## Sr₃Ga₃Al₂ intermetallic (No. 63)
r²SCAN results
ρλ along the worst axis: 79.2 ×10⁻¹⁶ Ω m²

## copper zinc manganese selenide CuZn₂MnSe₄ (No. 121)
r²SCAN results
11 component of the elastic stiffness tensor in Voigt notation: 74.9 GPa
12 component of the elastic stiffness tensor in Voigt notation: 56.4 GPa
13 component of the elastic stiffness tensor in Voigt notation: 54.9 GPa
33 component of the elastic stiffness tensor in Voigt notation: 83.8 GPa
44 component of the elastic stiffness tensor in Voigt notation: 28.6 GPa
66 component of the elastic stiffness tensor in Voigt notation: 24.3 GPa

## Rb2Pu2O5 (P4/mmm)
r²SCAN results
magnetic moment per atom: 0.00 μB/atom

## YScPt₂Ga₂ intermetallic (No. 164)
r²SCAN results
spectral position of the reflectivity minimum: 480 nm
reflectivity at the bottom of the spectral dip: 38 %

## MoNi₆Cu intermetallic (No. 123)
r²SCAN results
mean net atomic charge of Mo from Bader analysis: 0.81 e
mean net atomic charge of Ni from Bader analysis: -0.14 e
mean net atomic charge of Cu from Bader analysis: 0.02 e

## Na4ZnFeO6 (C2)
r2SCAN+U results
VB1–VB2 splitting in the spin channel of the VBM: 0.10 eV

## KNpO₂(NO₃)₃ (No. 15)
r²SCAN results
11 component of the elastic stiffness tensor in Voigt notation: 30.0 GPa
12 component of the elastic stiffness tensor in Voigt notation: 9.6 GPa
13 component of the elastic stiffness tensor in Voigt notation: 10.1 GPa
22 component of the elastic stiffness tensor in Voigt notation: 15.6 GPa
23 component of the elastic stiffness tensor in Voigt notation: 14.2 GPa
33 component of the elastic stiffness tensor in Voigt notation: 26.5 GPa

## La2BiO5 (C2)
r²SCAN results
electron effective mass m_n* (density of states): 1.2 m₀
effective DOS N_c (T = 300 K): 3.4e+19 cm⁻³
gap to the next-higher conduction band: 2.43 eV
effective mass (holes): 5.0 m₀
effective hole mass for density of states calculations: 7.0 m₀
effective density of states in the valence band at 300 K: 4.6e+20 cm⁻³